First-principles data

At the RPA@r²SCAN level, Zr2ZnIn [Cmmm, #65] shows a formation energy of -0.30 eV/atom.